Calculated properties

Crystal & Space group & Case & Theory & Result \\
\hline
Ga2LiPd2 & P-3m1 & wavelength: 633, thickness: 10 & DFT (PBE) & CIELAB chroma C*_ab 10; α_sol (flat surface) 31 %; VLT of a 10 nm film 42 %; width of the photon-energy range with indefinite permittivity 0.00 eV \\
LiNiSb & P63/mmc & wavelength: 633, thickness: 10 & DFT (PBEsol) & CIELAB chroma C*_ab 18; α_sol (flat surface) 42 %; visible light transmittance of a film 10 nm thick 45 %; width of the photon-energy range with indefinite permittivity 0.00 eV; polarization-dependent reflectance difference (633 nm) 12 points; average C_abs/V of a small sphere in water (λ = 400–700 nm) 27.5 μm² per μm³ \\
Ca2CdPd2 & Immm & wavelength: 633, thickness: 10 & DFT (PBE) & CIELAB chroma C*_ab 7; α_sol (flat surface) 39 %; VLT of a 10 nm film 42 %; width of the photon-energy range with indefinite permittivity 0.00 eV \\
PbS2Ta & P-6m2 & wavelength: 633, thickness: 10 & DFT (r2SCAN) & CIELAB chroma C*_ab 2; α_sol (flat surface) 54 %; VLT of a 10 nm film 37 %; width of the photon-energy range with indefinite permittivity 0.11 eV \\
Ni2YZn3 & P6/mmm & wavelength: 633, thickness: 10 & DFT (PBEsol) & CIELAB chroma C*_ab 2; α_sol (flat surface) 35 %; visible light transmittance of a film 10 nm thick 32 %; width of the photon-energy range with indefinite permittivity 0.00 eV; polarization-dependent reflectance difference (633 nm) 22 points; average C_abs/V of a small sphere in water (λ = 400–700 nm) 21.0 μm² per μm³ \\
BaTlPb & P3m1 & wavelength: 800, thickness: 10 & DFT (PBEsol) & CIELAB chroma C*_ab 5; α_sol (flat surface) 48 %; visible light transmittance of a film 10 nm thick 27 %; width of the photon-energy range with indefinite permittivity 0.00 eV; polarization-dependent reflectance difference (800 nm) 20 points \\
Cu3Mg2Zn & R-3m & wavelength: 633, thickness: 10 & DFT (PBE) & CIELAB chroma C*_ab 11; α_sol (flat surface) 23 %; visible light transmittance of a film 10 nm thick 36 %; width of the photon-energy range with indefinite permittivity 0.00 eV; polarization-dependent reflectance difference (633 nm) 9 points; average C_abs/V of a small sphere in water (λ = 400–700 nm) 20.0 μm² per μm³ \\
HfLuSbTe & R3m & wavelength: 800, thickness: 10 & DFT (PBEsol) & CIELAB chroma C*_ab 8; α_sol (flat surface) 48 %; VLT of a 10 nm film 38 %; width of the photon-energy range with indefinite permittivity 0.00 eV \\
Hf2Nb3 & I4/mmm & wavelength: 633, thickness: 10 & DFT (PBE) & CIELAB chroma C*_ab 6; α_sol (flat surface) 32 %; VLT of a 10 nm film 34 %; width of the photon-energy range with indefinite permittivity 0.00 eV \\
Ba2CuP2Pt & Pmm2 & wavelength: 633, thickness: 10 & DFT (PBEsol) & CIELAB chroma C*_ab 27; α_sol (flat surface) 53 %; VLT of a 10 nm film 49 %; width of the photon-energy range with indefinite permittivity 0.32 eV \\
Ba5Nb8O18 & P4/mmm & - & DFT (r2SCAN) & CIELAB chroma C*_ab 16; CIELAB lightness 54; a* 7; b* value 14; minimum plasma frequency over polarization directions 1.28 eV; α_sol (flat surface) 57 % \\
CSc2Tl & P63/mmc & wavelength: 633, thickness: 10 & DFT (r2SCAN) & CIELAB chroma C*_ab 8; α_sol (flat surface) 49 %; visible light transmittance of a film 10 nm thick 36 %; width of the photon-energy range with indefinite permittivity 0.29 eV; polarization-dependent reflectance difference (633 nm) 10 points \\
NbSi & Cmcm & wavelength: 1550, thickness: 10 & DFT (PBEsol) & CIELAB chroma C*_ab 6; α_sol (flat surface) 43 %; visible light transmittance of a film 10 nm thick 22 %; width of the photon-energy range with indefinite permittivity 0.00 eV; polarization-dependent reflectance difference (1550 nm) 15 points \\
GeNaNi & P4/nmm & wavelength: 633, thickness: 10 & DFT (r2SCAN) & CIELAB chroma C*_ab 17; α_sol (flat surface) 47 %; VLT of a 10 nm film 48 %; width of the photon-energy range with indefinite permittivity 0.76 eV \\
MoNbS4Tl4 & Pm & wavelength: 633, thickness: 10 & DFT (r2SCAN) & CIELAB chroma C*_ab 2; α_sol (flat surface) 44 %; visible light transmittance of a film 10 nm thick 42 %; width of the photon-energy range with indefinite permittivity 0.75 eV; polarization-dependent reflectance difference (633 nm) 28 points \\
Bi2Na4Te & C2/m & wavelength: 633, thickness: 10 & DFT (r2SCAN) & CIELAB chroma C*_ab 12; α_sol (flat surface) 58 %; VLT of a 10 nm film 56 %; width of the photon-energy range with indefinite permittivity 0.00 eV \\
LiNaPd2 & P-6m2 & wavelength: 633, thickness: 10 & DFT (r2SCAN) & CIELAB chroma C*_ab 7; α_sol (flat surface) 38 %; visible light transmittance of a film 10 nm thick 47 %; width of the photon-energy range with indefinite permittivity 0.75 eV; polarization-dependent reflectance difference (633 nm) 45 points \\
Au2SnY & Fm-3m & wavelength: 633, thickness: 10 & DFT (PBE) & CIELAB chroma C*_ab 10; α_sol (flat surface) 31 %; visible light transmittance of a film 10 nm thick 29 %; width of the photon-energy range with indefinite permittivity 0.00 eV; polarization-dependent reflectance difference (633 nm) 0 points \\
Hg3Se & P4/mmm & wavelength: 633, thickness: 10 & DFT (r2SCAN) & CIELAB chroma C*_ab 3; α_sol (flat surface) 42 %; VLT of a 10 nm film 28 %; width of the photon-energy range with indefinite permittivity 0.51 eV \\
LiMg3Sr2 & P63/mmc & wavelength: 300, thickness: 10 & DFT (PBE) & CIELAB chroma C*_ab 11; α_sol (flat surface) 23 %; VLT of a 10 nm film 55 %; width of the photon-energy range with indefinite permittivity 0.00 eV \\
AlGePt & F-43m & wavelength: 633, thickness: 10 & DFT (PBEsol) & CIELAB chroma C*_ab 1; α_sol (flat surface) 39 %; VLT of a 10 nm film 36 %; width of the photon-energy range with indefinite permittivity 0.00 eV \\
Mg3HfPd4 & Im-3m & wavelength: 633, thickness: 10 & DFT (PBEsol) & CIELAB chroma C*_ab 5; α_sol (flat surface) 35 %; visible light transmittance of a film 10 nm thick 34 %; width of the photon-energy range with indefinite permittivity 0.00 eV; polarization-dependent reflectance difference (633 nm) 0 points; average C_abs/V of a small sphere in water (λ = 400–700 nm) 22.9 μm² per μm³ \\
SrTl4 & I4/m & wavelength: 800, thickness: 10 & DFT (PBEsol) & CIELAB chroma C*_ab 5; α_sol (flat surface) 25 %; visible light transmittance of a film 10 nm thick 16 %; width of the photon-energy range with indefinite permittivity 0.00 eV; polarization-dependent reflectance difference (800 nm) 1 points \\
B2Co2La & I4/mmm & wavelength: 633, thickness: 10 & DFT (r2SCAN) & CIELAB chroma C*_ab 7; α_sol (flat surface) 49 %; visible light transmittance of a film 10 nm thick 30 %; width of the photon-energy range with indefinite permittivity 0.00 eV; polarization-dependent reflectance difference (633 nm) 5 points \\